Formula & Space group & Method & Result \\
\hline
SrPS$_{4}$ & P-1, #2 & r²SCAN+rVV10 & average phonon frequency of the Sr atoms 95 cm⁻¹; average phonon frequency of the P atoms 410 cm⁻¹; average phonon frequency of the S atoms 239 cm⁻¹ \\
HfZr$_{2}$Ni$_{4}$Sb$_{4}$ & I-42m, #121 & r2SCAN meta-GGA & average phonon frequency of the Hf atoms 128 cm⁻¹; average phonon frequency of the Zr atoms 186 cm⁻¹; average phonon frequency of the Ni atoms 198 cm⁻¹; average phonon frequency of the Sb atoms 145 cm⁻¹ \\